* Mo3Al (Pm-3n), Pd diffusion via vacancies, on Mo's site, paired with a vacancy of Mo: r2SCAN meta-GGA (remark: this method missed its lab check; an upper bound) extrinsic diffusion activation energy (fixed vacancy concentration) 2.45 eV
* PtAl2 (Fm-3m), In diffusion via vacancies, on Al's site, paired with a vacancy of Al: RPBE on r2SCAN geometries (remark: the same calculation in r2SCAN missed its lab check) extrinsic diffusion activation energy (fixed vacancy concentration) 0.69 eV